Simulation summary

* Mg2SSe (P-4m2), +2% biaxial strain in the (001) plane, other dimensions held: DFT-HSE06 theoretical Eg 3.70 eV
* SiTeH2 (P4/mmm): DFT-PBEsol formation enthalpy 0.22 eV per atom
* CoPtNi2 (Cmmm): PET-OMat-S (machine-learned potential) mean atomic volume 12.2 Å^3/atom
* KScHf2O6 (Amm2): GLLB-SC theoretical minimum vertical band gap 6.797 eV
* BaSrSi4 (I-4m2), under biaxial strain of +1.5% in the (001) plane: PET-OMAD-S (machine-learned potential) mean atomic volume 24.0 Å^3/atom
* Ti3Co3GeSi2 (P-62m): DFT (LDA) density of electronic states g(E) within roughly 0.2 eV on either side of the Fermi level 0.740 states/eV per atom
* Au2BiAsO8 (C2), +2% uniaxial strain along [100]: DFT-PBE a-axis length 8.636 Å, b-axis lattice constant 7.135 Å, lattice parameter c 6.730 Å, crystallographic density Dx 6.473 g/cm3, nearest-neighbor distance averaged over all atoms 1.922 Å, shortest As nearest-neighbour distance 1.789 Å
* TiNbCo4 (F-43m), +1.2% biaxial strain in the (111) plane: TPSS density of electronic states g(E) within roughly 0.2 eV on either side of the Fermi level 1.403 states/eV per atom, spin polarization near the Fermi level -12.24 %, largest single-site spin moment (m_max) 0.482 μ_B
* TiSnS4 (Imma), applied [010]–[001] shear of +3.6%: DFT-PBEsol strain energy per atom 2.843 meV/atom, stress in shear 1.187 GPa
* SnMoS2Se2 (P3m1), under biaxial strain of -0.8% in the (0001) plane: PBE+D3(BJ) a-axis length 3.405 Å
* FePdPt2 (I4/mmm): DFT-PBEsol total magnetic moment per atom 0.97 Bohr magnetons per atom
* Fe3Ni2Co3Ga2 (P4mm): DFT-PBE formation enthalpy -0.15 eV per atom
* InGa3P2As2 (Pmm2): DFT-PBEsol theoretical Eg 0.58 eV
* HfW2CN2 (P3m1): r²SCAN+rVV10 density of electronic states g(E) within roughly 0.2 eV on either side of the Fermi level 0.416 states/eV per atom
* Ti2Te3 (P-31c): r²SCAN+rVV10 theoretical Eg 0.00 eV
* Na2H2SbBr (Pm): DFT-PBE theoretical minimum vertical band gap 0.919 eV
* YSnGe (Cmcm): DFT (LDA) formation enthalpy -0.58 eV per atom
* half-Heusler MgNiBi (F-43m), under an applied pressure of 2 GPa: DFT-PBE lowest zone-center optical phonon frequency (negative if imaginary) 155.8 cm^-1
* RuCo (P3m1), under biaxial strain of -1% in the (0001) plane: PET-OMat-S (machine-learned potential) mean atomic volume 12.2 Å^3/atom
* IrPtNi2Si4 (Pm), [001] axis strained by +1%, remaining dimensions unchanged: DFT-PBEsol density of electronic states g(E) within roughly 0.2 eV on either side of the Fermi level 0.275 states/eV per atom, strain energy per atom 1.130 meV/atom, uniaxial stress (tension positive) 2.789 GPa
* LaScNiO4 (I4mm), under an applied pressure of 2 GPa: DFT-PBEsol total magnetic moment per atom 0.06 Bohr magnetons per atom
* CuPt-ordered In2AsSb (R3m), under biaxial strain of +0.5% in the (10-10) plane: DFT-PBEsol strain energy per atom 0.410 meV/atom, mean in-plane stress σ∥ (positive = tensile) 0.425 GPa
* LaTaSe4 (Cmc21), under an applied pressure of 1 GPa: DFT-r2SCAN theoretical minimum vertical band gap 0.241 eV
* In5P2As3 (R3m): DFT-PBEsol (remark: without LO-TO splitting) highest phonon wavenumber at q = 0 (without LO–TO splitting) 316 cm^-1